First-principles data

compound & functional & remark & specific resistance (resistance × area) [fΩ m²] & mean reflection coefficient for electrons [%] & ballistic Landauer conductance per unit area [×10¹⁵ S/m²] \\
\hline
the Σ9 (114)[1-10] symmetric tilt grain boundary in bcc Mo & PBEsol + Landauer transport & the same calculation in r2SCAN missed its lab check & 0.841 & 51.6 & 0.6136 \\
the Σ75 (7-51)[11-2] symmetric tilt grain boundary in rock-salt ZrN & r²SCAN + Landauer transport & this method missed its lab check on pure metals' clean boundaries; may not be converged & 1.14 & 56.3 & 0.4945 \\